DFT results

Task: estimate the DFT (PBE) result for trigonal TaWC [No. 156].
Answer: density of states within about 0.2 eV of the Fermi energy 0.322 states/eV per atom and Fermi velocity averaged over the Fermi surface 6.823 10⁵ m/s

Q: What does DFT (PBE) give for the tetragonal ordered W0.5Mo0.5GeSi (110) surface [No. 99] (9.3 Å thin film)?
A: The density of states within about 0.2 eV of the Fermi energy is 0.616 states/eV per atom.

Q: What does optB86b-vdW give for the (001) surface of HfZr2N3 [Immm] (4.8 Å film)?
A: The density of states within about 0.2 eV of the Fermi energy is 0.635 states/eV per atom.

Task: estimate the DFT (PBEsol) result for the (11-20) surface of CuZnSTe [R3m] (5.7 Å film).
Answer: density of states within about 0.2 eV of the Fermi energy 0.554 states/eV per atom

Task: estimate the DFT-LDA result for CuTe [Fm-3m].
Answer: density of states within about 0.2 eV of the Fermi energy 0.500 states/eV per atom and Fermi velocity averaged over the Fermi surface 9.648 10⁵ m/s

Task: estimate the DFT (PBEsol) result for a (110) film of TaC (about 8 Å thick, with Ti for the outermost Ta).
Answer: density of states within about 0.2 eV of the Fermi energy 0.354 states/eV per atom

Task: estimate the DFT (PBEsol) result for the tetragonal VNbO4 (100) surface [No. 113] (9.4 Å thin film).
Answer: density of states within about 0.2 eV of the Fermi energy 0.415 states/eV per atom, spin polarization near E_F 93.48 % and maximum atom-resolved spin moment 1.806 μB

Q: What does DFT (PBEsol) give for the orthorhombic RuNi2Si6 (001) surface [No. 71] (17.4 Å thin film)?
A: The density of states within about 0.2 eV of the Fermi energy is 0.337 states/eV per atom.

Task: estimate the DFT-LDA result for monoclinic NbHfSe2Te2 [No. 10].
Answer: density of states within about 0.2 eV of the Fermi energy 0.561 states/eV per atom

Task: estimate the DFT (PBEsol) result for a (100) film of Co4Pd3 (about 10 Å thick ({211} on the underlying cubic axes), with Ir for the outermost Pd).
Answer: density of states within about 0.2 eV of the Fermi energy 1.104 states/eV per atom, spin polarization near E_F -52.60 % and maximum atom-resolved spin moment 1.903 μB

Q: What does PBE+D2 give for hcp Ru [P63/mmc]?
A: The density of states within about 0.2 eV of the Fermi energy is 0.839 states/eV per atom.

Task: estimate the DFT (PBE) result for the (110) surface of TiVSi4 [F222] (4.1 Å film).
Answer: density of states within about 0.2 eV of the Fermi energy 0.699 states/eV per atom

Task: estimate the DFT (PBE) result for a (110)-oriented film of tin (thickness ≈ 10 Å).
Answer: density of states within about 0.2 eV of the Fermi energy 0.558 states/eV per atom

Q: What does DFT-LDA give for monoclinic PdNb2S6 [No. 12]?
A: The density of states within about 0.2 eV of the Fermi energy is 0.160 states/eV per atom.

Q: What does DFT (PBEsol) give for a (10-10)-oriented film of ordered W0.5Mo0.5Ge (t ≈ 8 Å, outermost Ge atoms replaced with P)?
A: The density of states within about 0.2 eV of the Fermi energy is 0.820 states/eV per atom.

Task: estimate the rev-vdW-DF2 result for a (100)-oriented film of tin monophosphide (t ≈ 12 Å, outermost Sn atoms replaced with In) (remark: doubtful).
Answer: density of states within about 0.2 eV of the Fermi energy 0.440 states/eV per atom